Relaxed structures from a DFT study of As on Ga's site next to B on Ga's site in GaAs (F-43m)

They can include metastable forms, forms that only their symmetry keeps from distorting, and reference structures, such as a clean host or a free molecule. Many lattices were held, and may come from another functional. Learned potentials proposed many of the starting structures, and made any amorphous part.

A supercell with the defect (33 As, 1 B and 30 Ga atoms, charge +1, net moment 1 μB), relaxed in r2SCAN:
64
Lattice="0 0 -11.3358 11.3362 0 0 0 -11.3362 0" pbc="T T T"
Ga 8.49 -8.485 -11.291
As 4.223 -7.119 -9.955
As 1.423 -4.207 -9.962
As 1.428 -9.872 -9.911
As 7.041 -9.917 -9.941
As 9.92 -7.055 -9.92
As 7.075 -4.261 -9.917
As 4.263 -1.415 -9.936
As 9.821 -1.43 -9.842
Ga 5.656 -8.485 -8.512
Ga 11.292 -8.476 -8.482
Ga 2.828 -5.658 -8.516
Ga 8.495 -5.657 -8.492
Ga 0.007 -2.843 -8.497
Ga 5.658 -2.839 -8.502
Ga 2.848 -0.025 -8.508
Ga 8.434 -11.296 -8.437
As 4.258 -9.921 -7.1
As 1.437 -7.121 -7.075
As 7.086 -7.085 -7.085
As 9.927 -4.262 -7.075
As 4.239 -4.227 -7.068
As 1.415 -1.413 -7.095
As 9.94 -9.92 -7.043
As 7.037 -1.422 -7.049
Ga 8.514 -8.485 -5.657
Ga 0.017 -5.696 -5.666
Ga 5.672 -5.654 -5.679
Ga 8.495 -2.837 -5.678
Ga 0.067 -11.333 -5.623
Ga 5.63 -11.333 -5.614
Ga 2.86 -8.553 -5.633
Ga 2.828 -2.778 -5.634
As 4.266 -7.084 -4.267
As 1.436 -4.262 -4.272
As 9.925 -1.411 -4.277
As 7.113 -9.919 -4.246
As 9.957 -7.12 -4.219
As 7.068 -4.227 -4.249
As 1.612 -10.085 -4.11
As 4.11 -1.264 -4.123
B 2.898 -11.332 -2.874
Ga 5.635 -8.549 -2.861
Ga 2.859 -5.662 -2.852
Ga 0.048 -2.795 -2.899
Ga 0.116 -8.557 -2.838
Ga 8.513 -5.656 -2.829
Ga 5.628 -2.782 -2.848
Ga 8.514 -0.033 -2.834
As 1.666 -1.293 -1.7
As 4.117 -10.069 -1.6
As 9.939 -9.908 -1.4
As 1.426 -7.058 -1.431
As 7.078 -7.121 -1.433
As 4.275 -4.257 -1.43
As 9.957 -4.2 -1.43
As 7.082 -1.417 -1.42
Ga 5.621 -11.33 -0.063
Ga 2.838 -8.541 -0.112
Ga 2.866 -2.791 -0.059
Ga 5.671 -5.695 0
Ga 0.002 -5.644 -0.014
Ga 8.479 -2.848 -0.013
As 0.068 -0.052 -0.026

A supercell with the defect (33 As, 1 B and 30 Ga atoms, charge +1, net moment 1 μB), relaxed in HSE06:
64
Lattice="0 0 -11.3358 11.3362 0 0 0 -11.3362 0" pbc="T T T"
Ga 8.493 -8.488 -11.291
As 4.221 -7.121 -9.956
As 1.424 -4.205 -9.962
As 1.419 -9.881 -9.92
As 7.041 -9.917 -9.941
As 9.921 -7.055 -9.923
As 7.077 -4.26 -9.918
As 4.264 -1.414 -9.935
As 9.826 -1.418 -9.851
Ga 5.656 -8.485 -8.511
Ga 11.292 -8.478 -8.485
Ga 2.828 -5.659 -8.515
Ga 8.496 -5.659 -8.493
Ga 0.006 -2.838 -8.5
Ga 5.662 -2.838 -8.501
Ga 2.846 -0.026 -8.508
Ga 8.433 -11.295 -8.437
As 4.255 -9.92 -7.102
As 1.437 -7.123 -7.074
As 7.086 -7.085 -7.085
As 9.927 -4.26 -7.078
As 4.239 -4.225 -7.067
As 1.414 -1.412 -7.095
As 9.941 -9.921 -7.043
As 7.038 -1.421 -7.047
Ga 8.514 -8.486 -5.657
Ga 0.015 -5.696 -5.667
Ga 5.672 -5.654 -5.678
Ga 8.498 -2.838 -5.676
Ga 0.069 -11.333 -5.62
Ga 5.626 -11.333 -5.615
Ga 2.859 -8.555 -5.629
Ga 2.829 -2.777 -5.632
As 4.265 -7.084 -4.266
As 1.435 -4.261 -4.271
As 9.926 -1.411 -4.276
As 7.113 -9.92 -4.246
As 9.958 -7.122 -4.218
As 7.068 -4.227 -4.248
As 1.618 -10.091 -4.103
As 4.103 -1.258 -4.119
B 2.898 -11.329 -2.872
Ga 5.633 -8.551 -2.862
Ga 2.859 -5.661 -2.851
Ga 0.05 -2.792 -2.896
Ga 0.119 -8.56 -2.837
Ga 8.512 -5.658 -2.828
Ga 5.626 -2.78 -2.849
Ga 8.514 -0.034 -2.833
As 1.668 -1.283 -1.699
As 4.111 -10.074 -1.606
As 9.946 -9.915 -1.396
As 1.426 -7.057 -1.43
As 7.077 -7.124 -1.432
As 4.274 -4.255 -1.43
As 9.957 -4.199 -1.431
As 7.081 -1.416 -1.42
Ga 5.619 -11.33 -0.063
Ga 2.836 -8.546 -0.113
Ga 2.867 -2.788 -0.058
Ga 5.671 -5.695 0
Ga 0.004 -5.643 -0.013
Ga 8.48 -2.846 -0.014
As 0.071 -0.056 -0.03

A supercell with the defect (33 As, 1 B and 30 Ga atoms, charge +1, net moment 1 μB), relaxed in PBEsol:
64
Lattice="0 0 -11.3358 11.3362 0 0 0 -11.3362 0" pbc="T T T"
Ga 8.492 -8.486 -11.293
Ga 5.671 -5.698 -11.332
As 4.22 -7.121 -9.954
As 1.425 -4.209 -9.96
As 1.433 -9.866 -9.909
As 7.041 -9.918 -9.942
As 9.921 -7.054 -9.922
As 7.077 -4.261 -9.917
As 4.265 -1.416 -9.933
As 9.829 -1.426 -9.861
Ga 5.659 -8.485 -8.511
Ga 11.293 -8.477 -8.482
Ga 2.83 -5.66 -8.511
Ga 8.498 -5.657 -8.493
Ga 0.008 -2.838 -8.502
Ga 5.662 -2.84 -8.5
Ga 2.85 -0.023 -8.507
Ga 8.44 -11.298 -8.443
As 4.26 -9.921 -7.099
As 1.44 -7.125 -7.072
As 7.086 -7.084 -7.085
As 9.93 -4.26 -7.078
As 4.238 -4.224 -7.064
As 1.415 -1.41 -7.096
As 7.039 -1.421 -7.051
As 9.943 -9.924 -7.043
Ga 8.514 -8.487 -5.66
Ga 0.018 -5.699 -5.667
Ga 5.672 -5.654 -5.679
Ga 8.498 -2.837 -5.68
Ga 0.072 -11.332 -5.618
Ga 2.861 -8.558 -5.626
Ga 2.826 -2.776 -5.63
Ga 5.626 -0.002 -5.611
As 4.264 -7.082 -4.266
As 1.435 -4.262 -4.271
As 7.067 -4.225 -4.251
As 9.925 -1.41 -4.279
As 7.111 -9.92 -4.249
As 9.955 -7.121 -4.219
As 1.621 -10.094 -4.099
As 4.096 -1.26 -4.114
B 2.896 -11.332 -2.862
Ga 5.631 -8.552 -2.863
Ga 0.047 -2.795 -2.897
Ga 5.624 -2.781 -2.851
Ga 0.121 -8.557 -2.839
Ga 2.86 -5.659 -2.849
Ga 8.508 -5.66 -2.831
Ga 8.513 -0.033 -2.835
As 1.66 -1.29 -1.695
As 4.111 -10.073 -1.604
As 9.934 -9.902 -1.41
As 1.424 -7.053 -1.431
As 7.073 -7.125 -1.435
As 4.275 -4.255 -1.428
As 9.954 -4.203 -1.434
As 7.079 -1.416 -1.421
Ga 5.619 -11.329 -0.062
Ga 2.837 -8.542 -0.115
Ga 2.864 -2.79 -0.054
Ga 0.001 -5.641 -0.012
Ga 8.479 -2.849 -0.017
As 0.073 -0.048 -0.032

A supercell with the defect (33 As, 1 B and 30 Ga atoms, charge +1, net moment 1 μB), relaxed in RPBE:
64
Lattice="0 0 -11.3358 11.3362 0 0 0 -11.3362 0" pbc="T T T"
Ga 8.495 -8.488 -11.292
Ga 5.673 -5.701 -11.333
As 4.216 -7.122 -9.955
As 1.425 -4.205 -9.962
As 1.427 -9.871 -9.913
As 7.039 -9.918 -9.943
As 9.922 -7.052 -9.923
As 7.076 -4.262 -9.918
As 4.264 -1.414 -9.937
As 9.824 -1.418 -9.855
Ga 5.656 -8.483 -8.512
Ga 11.289 -8.478 -8.485
Ga 2.827 -5.659 -8.514
Ga 8.497 -5.656 -8.491
Ga 0.004 -2.836 -8.504
Ga 5.659 -2.84 -8.504
Ga 2.848 -0.022 -8.509
Ga 8.432 -11.291 -8.435
As 4.261 -9.922 -7.1
As 1.441 -7.129 -7.074
As 7.086 -7.085 -7.086
As 9.932 -4.261 -7.076
As 4.236 -4.224 -7.066
As 1.413 -1.41 -7.097
As 9.943 -9.923 -7.039
As 7.036 -1.423 -7.049
Ga 8.513 -8.484 -5.657
Ga 0.018 -5.702 -5.667
Ga 5.673 -5.653 -5.681
Ga 8.499 -2.838 -5.679
Ga 0.075 -11.329 -5.616
Ga 2.859 -8.559 -5.627
Ga 2.827 -2.775 -5.631
Ga 5.626 -0.003 -5.609
As 4.266 -7.083 -4.268
As 1.436 -4.264 -4.272
As 9.926 -1.409 -4.279
As 7.114 -9.922 -4.246
As 9.957 -7.123 -4.215
As 7.067 -4.226 -4.249
As 1.625 -10.097 -4.097
As 4.095 -1.257 -4.113
B 2.897 -11.331 -2.865
Ga 5.631 -8.553 -2.862
Ga 2.862 -5.659 -2.85
Ga 0.049 -2.793 -2.896
Ga 5.623 -2.779 -2.853
Ga 0.121 -8.561 -2.84
Ga 8.511 -5.657 -2.828
Ga 8.517 -0.032 -2.831
As 1.664 -1.285 -1.7
As 4.108 -10.076 -1.608
As 9.942 -9.909 -1.401
As 1.424 -7.052 -1.432
As 7.076 -7.128 -1.436
As 4.278 -4.255 -1.426
As 9.957 -4.198 -1.433
As 7.08 -1.416 -1.42
Ga 5.617 -11.326 -0.066
Ga 2.837 -8.545 -0.118
Ga 2.86 -2.787 -0.06
Ga 0.002 -5.64 -0.013
Ga 8.48 -2.847 -0.015
As 0.074 -0.06 -0.029
